Calculated properties

OsGa2 (space group Fddd), (001) surface, 8.7 Å film by BLYP (remark: doubtful: it includes the strain energy of another functional's geometry) => surface energy σ 1.05 J/m²
Sc₃CoCu₂ (space group P4/mmm, tetragonal), (1 0 1) facet, film thickness 9.0 Å by PET-OMat-S (machine-learned potential) => surface energy σ 1.44 J/m²
YAgS₂ (space group P2/m, monoclinic), (1 0 0) facet, film thickness 19.4 Å by PBEsol => surface energy σ 0.36 J/m²
heazlewoodite-type trinickel diselenide, (101̄0) facet, film thickness 6.9 Å by PBEsol => surface energy σ 1.02 J/m²
RhCu₄Zn₅ (space group P4/mmm, tetragonal), (1 1 0) facet, film thickness 8.3 Å by r²SCAN+SOC (remark: doubtful: it includes the strain energy of another functional's geometry) => surface energy σ 1.42 J/m²
NH4At (space group P-43m), (110) surface, 15.4 Å film by LDA (remark: doubtful: it includes the strain energy of another functional's geometry) => surface energy σ 0.21 J/m²
PbCdSnTe₃ (space group Imm2, orthorhombic), (1 0 0) facet, film thickness 8.8 Å by vdW-DF2 (remark: doubtful: it includes the strain energy of another functional's geometry) => surface energy σ 0.23 J/m²
MnRhCoZn (space group F4̄3m, cubic), (1 1 0) facet, film thickness 8.2 Å by HSE06 (remark: doubtful: it includes the strain energy of another functional's geometry) => surface energy σ 1.33 J/m²